First-principles data

double perovskite Sr2GdRuO6, (010) surface, terminated by O over O and Sr, from the bulk band edges / DFT-r2SCAN / electron affinity: 4.3 eV
Co2Ir3 (R-3m, no. 166), (0001) surface, terminated by Ir over Co, Ir and Co / DFT-r2SCAN / tensile surface stress averaged over directions: 4.3 N/m
Cu2InAlS4 (I-4), (101) surface, ending in Cu over S and Cu, from the bulk band edges / DFT-HSE06 / ionization potential: 6.1 eV
AgBiFe2O6(O2) (P1, no. 1), (111) surface, terminated by O over FeO, from the bulk band edges / DFT-r2SCAN / electron affinity: 5.7 eV
Ba2ZrS4 (I4/mmm, no. 139) / r²SCAN+rVV10 with HSE06 band edges / n type limit below conduction band: -1.50 eV
Cu2GaF6 (Pnnm), (001) surface, ending in Cu over 2 F / DFT-r2SCAN / surface energy: 0.5 J/m²
SrMn2As2 (I4/mmm, no. 139), (001) surface, terminated by a half layer of Sr over As, from the bulk band edges / DFT-r2SCAN (remark: The ionisation energy lies outside the usual range, so it may be wrong) / electron affinity: 1.2 eV
n = 3 Ruddlesden-Popper Ca4Ti3O10 / DFT-r2SCAN / nearest neighbours (Ti–O): 1.92 Å / nearest neighbours (Ca–O): 2.29 Å